Calculated properties

## TiSrO3 [No. 123], vanadium replacing Ti, 25% V doping, +1.5% biaxial strain in the (001) plane
AM05 results
remark: doubtful: the moment doesn't fit the electron count, so bands are partly filled on this k-mesh
net spin moment of the cell: 0.788 μB
largest spin moment on one atom: 0.550 μB

## In3NPSb [No. 156], neutral P-on-Sb antisite defect (P_Sb), 24 atoms per supercell
WC results
density of states within about 0.4 eV of the Fermi level: 0.188 states/eV per atom